reaction HI* → H* + I* on Ru(0001) precovered with 1.9 (Cp) per nm², 1.59 nm² cell / RPBE//rev-vdW-DF2 (remark: any barrier to entering the layer is left out) / transition-state energy referenced to the vapour-phase reactant 0.25 eV
the reaction CH3OH* → CH2OH* + H* on Mo(110) precovered with 7.1 CO per nm², 1.12 nm² cell / optB88-vdW//rev-vdW-DF2 (remark: the same calculation in rev-vdW-DF2 missed its lab check on clean surfaces' barriers; any barrier to entering the layer is left out) / transition-state energy referenced to the vapour-phase reactant -0.41 eV